Simulation summary

Q: What does PET-OMAD-S (machine-learned potential) give for In$_3$P$_2$Sb (C222$_1$)?
A: The cell volume per atom is 28.1 Å^3/atom.

Task: estimate the PET-OMat-S (machine-learned potential) result for ordered Ba$_{0.5}$Sr$_{0.5}$ZrSe$_3$ (P$\bar{6}$m2).
Answer: cell volume per atom 28.4 Å^3/atom

Task: estimate the PET-OMAD-S (machine-learned potential) result for CoNiSi$_4$ (R$\bar{3}$m) (-0.75% uniaxial strain along [0001]).
Answer: cell volume per atom 12.6 Å^3/atom

Task: estimate the GFN1-xTB (tight binding) result for B2NAs (P3m1).
Answer: cell volume per atom 9.8 Å^3/atom